DFT results

AgHf2TeO8 (Cmmm) | r2SCAN (remark: elastically unstable) | calculated density: 8.08 g/cm^3
Al₂Ga₂LaMg (P3̄m1) | r2SCAN | principal component of the electric field gradient at the lanthanum site: -2.87 ×10²¹ V/m² | asymmetry parameter of the electric field gradient at La: 0.00 | modulus of the lanthanum nuclear quadrupole coupling e²Qq/h: 14.3 MHz | La NQR frequency ν_NQR (highest line): 3.06 MHz | principal component of the electric field gradient at the magnesium site: -0.43 ×10²¹ V/m² | asymmetry parameter of the electric field gradient at Mg: 0.00